First-principles data

We ran PBE0-D3(BJ)//ωB97X-D3(BJ) on the gas-phase ion-pair formation e⁻ + Ru(EtCp)(CO) → Ru(CO)⁺ + EtCp⁻ + e⁻ (remark: not checked against measurements) and found that its thermochemical threshold energy at 0 K is 9.46 eV.
We ran r2SCAN-D4//ωB97X-D3(BJ) on the gas-phase dissociative electron attachment e⁻ + Mn(allyl)2 → Mn(allyl) + allyl⁻ (remark: not checked against measurements; a ground state's spin is unsure) and found that its thermochemical threshold energy at 0 K is 1.91 eV.
When electron-impact ion-pair formation from gas-phase GeCl4(NH3) producing GeCl4⁻ and NH3⁺ is calculated with B2GP-PLYP-D3(BJ)//ωB97X-D3(BJ) (remark: not checked against measurements), the thermochemical threshold energy at 0 K is 8.32 eV.
When the gas-phase dissociative ionization e⁻ + tBuNHNH2 → (CH3)2CNHNH2⁺ + CH3 + 2 e⁻ (parent molecule: tert-butylhydrazine) is calculated with CCSD(T)//ωB97X-D3(BJ), the thermochemical threshold energy at 0 K is 8.61 eV.
When the electron-induced loss of a singly charged fluorine cation from gas-phase GeH3F leaving neutral GeH3 and 2 free electrons is calculated with ωB97M-V//ωB97X-D3(BJ) (remark: not checked against measurements), the thermochemical threshold energy at 0 K is 22.75 eV.
When the gas-phase ion-pair formation e⁻ + MoO2(OEt) → MoO2⁻ + OEt⁺ (rearranged) + e⁻ is calculated with ωB97M-V//ωB97X-D3(BJ) (remark: not checked against measurements), the thermochemical threshold energy at 0 K is 8.58 eV.
We ran r2SCAN-D4//ωB97X-D3(BJ) on the electron-induced loss of a singly charged chlorine cation from gas-phase SiFCl3 leaving neutral SiFCl2 and 2 free electrons (remark: not checked against measurements) and found that its thermochemical threshold energy at 0 K is 17.70 eV.
We ran r2SCAN-D4//ωB97X-D3(BJ) on the gas-phase dissociative ionization e⁻ + WCpH → WCp + H⁺ + 2 e⁻ (remark: not checked against measurements; a ground state's spin is unsure; a structure keeps a stray imaginary mode) and found that its thermochemical threshold energy at 0 K is 17.09 eV.